First-principles data

rhombohedral dibarium nitride (Ba2N) (R-3m); r2SCAN+rVV10; net magnetic moment μ: 0.00 μB/atom
YMg16In7P8N32 (Cm); r2SCANh; net magnetic moment μ: 0.00 μB/atom
trigonal Bi4HgSe7 (P-3m1); r2SCAN+rVV10; net magnetic moment μ: 0.00 μB/atom
monoclinic Li23CuMn4Cl32 (C2/m); r2SCAN+U (remark: the magnetic order is undecided); net magnetic moment μ: 0.00 μB/atom